{"compound": "hafnium tantalum niobium germanide (Hf₂TaNbGe₂)", "space_group": "Immm", "method": "r²SCAN-L", "average DOS within approximately ±0.4 eV of the Fermi level [states/eV per atom]": 0.472}
{"compound": "barium bismuth oxide (Ba₁₀Bi₄O₃)", "space_group": "I4/mmm", "system": "Pb-for-Bi substitution (PbBi) (9-fold site), 1 in every 8 substituted", "method": "DFT (PBEsol)", "average DOS within approximately ±0.4 eV of the Fermi level [states/eV per atom]": 0.428}
{"compound": "SrPd₂Al intermetallic", "space_group": "P6₃/mmc", "system": "(101̄0) slab, 3.8-Å-thick slab", "method": "r2SCAN meta-GGA", "E_vac − EF [eV]": 2.95}
{"compound": "Cs₄Li₄Se₃S", "space_group": "Cm", "method": "r2SCAN meta-GGA", "theoretical E_gap [eV]": 2.44}
{"compound": "KHBr₂", "space_group": "I4/mcm", "system": "(100) slab, 10.9-Å-thick slab", "method": "r2SCAN meta-GGA", "electron affinity χ [eV]": 1.71}
{"compound": "monoclinic AlNbO₄", "method": "r2SCAN meta-GGA", "theoretical E_gap [eV]": 4.02}
{"compound": "barium titanium niobium oxide (Ba₂TiNbO₆)", "space_group": "Fm3̄m", "system": "Cd-for-Ti substitution (CdTi), 1 in every 4 substituted", "method": "HSE06 hybrid DFT", "remark": "doubtful: it includes the strain energy of another functional's geometry", "ΔE_sub [eV]": 4.31}
{"compound": "lithium ytterbium copper phosphide (LiYbCu₂P₂)", "space_group": "P3̄m1", "system": "(101̄0) slab, 13.6-Å-thick slab", "method": "r2SCAN meta-GGA", "remark": "doubtful", "E_vac − EF [eV]": 4.92}
{"compound": "PdNi intermetallic", "space_group": "P3m1", "system": "(112̄0) slab, 7.9-Å-thick slab", "method": "DFT (PBEsol)", "E_surf [J/m2]": 2.02}
{"compound": "CaZnIn4", "system": "(110) film, about 13 Å thick (on the ordered crystal's own axes), with Sr for the outermost Ca", "method": "GAM", "remark": "doubtful", "average DOS within approximately ±0.2 eV of the Fermi level [states/eV per atom]": 0.458}
{"compound": "magnesium vanadium iodide (MgVI₄)", "system": "sheet", "method": "HSE06 hybrid DFT", "electron affinity χ [eV]": 2.86}
{"compound": "SrBPO₅", "space_group": "P3₁", "system": "Ge-for-P substitution (GeP), 1 in every 9 substituted", "method": "HSE06 hybrid DFT", "theoretical widest DOS gap near the Fermi level EF [eV]": 6.375, "net spin magnetization integrated over the cell [μ_B]": 1, "largest local magnetic moment (spin contribution) [μ_B]": 0.278}
{"compound": "Ta₃Nb₅C₆Si₂", "space_group": "P3m1", "method": "PET-OMAD-S (machine-learned potential)", "B0 [GPa]": 233}
{"compound": "zirconium nickel silicide (ZrNi₃Si₂)", "space_group": "P6/mmm", "method": "r2SCAN meta-GGA", "a-axis lattice constant [angstrom]": 4.969, "lattice parameter c [angstrom]": 3.618}
{"compound": "Ta₃Mo intermetallic", "space_group": "Imma", "system": "(001) slab, 9.2-Å-thick slab", "method": "r²SCAN+SOC", "E_vac − EF [eV]": 4.93}
{"compound": "Ti₄VPd₃ intermetallic", "space_group": "P4/mmm", "system": "(110) slab, 8.1-Å-thick slab", "method": "DFT (PBEsol)", "remark": "doubtful: the average over energy may be far from the value at the Fermi level itself, and can even change the other way", "average DOS within approximately ±0.2 eV of the Fermi level [states/eV per atom]": 1.381}
{"compound": "Cd₄SnSTe₂Se₂", "space_group": "C2/m", "method": "PET-OMat-S (machine-learned potential)", "atomic volume [Å3/atom]": 26.2}
{"compound": "zinc-blende BePo", "space_group": "F-43m", "system": "(110) surface, 10.3 Å film", "method": "LAK", "electron affinity χ [eV]": 3.12}
{"compound": "lanthanum iridium rhodium germanide (La₂Ir₃RhGe₄)", "space_group": "P4̄m2", "system": "neutral La vacancy (VLa), relative to the pure elements, supercell of 30 atoms", "method": "HSE06 hybrid DFT", "remark": "doubtful: it includes the strain energy of another functional's geometry", "defect formation energy [eV]": 5.11}
{"compound": "SrV3O7", "space_group": "Pmmn", "system": "Cl substituting for O (2-fold site), 1 in 28", "method": "DD-r²SCANH", "theoretical widest DOS gap near the Fermi level EF [eV]": 4.021, "theoretical energy of the lowest unoccupied state relative to the highest occupied state [eV]": 4.021, "net spin magnetization integrated over the cell [μ_B]": 13, "largest local magnetic moment (spin contribution) [μ_B]": 1.831}
{"compound": "Ru₂CoAl₃ intermetallic", "space_group": "P4/mmm", "system": "(101) slab, 13.9-Å-thick slab", "method": "SevenNet-l3i5 (machine-learned potential)", "E_surf [J/m2]": 2.41}
{"compound": "Ruddlesden-Popper Sr₃Mn₂O₇", "system": "Fe-for-Mn substitution (FeMn), 1 in every 8 substituted", "method": "DFT (PBEsol)", "remark": "not the ground state; doubtful: the moment doesn't fit the electron count, so bands are partly filled on this k-mesh", "average DOS within approximately ±0.4 eV of the Fermi level [states/eV per atom]": 0.231, "spin polarisation in the vicinity of the Fermi level [%]": 60.20, "net spin magnetization integrated over the cell [μ_B]": 24.78, "largest local magnetic moment (spin contribution) [μ_B]": 2.567}
{"compound": "VPd₃Cu₂ intermetallic", "space_group": "P4/mmm", "method": "DFT (PBEsol)", "elastic stiffness constant C33 [GPa]": 236.3, "elastic stiffness constant C44 [GPa]": 113.2, "ν_VRH": 0.335, "longitudinal sound velocity vl (polycrystalline) [km s⁻¹]": 5.297, "aggregate shear-wave velocity VS [km s⁻¹]": 2.637, "elastic Debye temperature θD [K]": 372.6}
{"compound": "Ag₂CuAl₂ intermetallic", "space_group": "Imm2", "method": "DFT (PBEsol)", "theoretical E_gap [eV]": 0.00}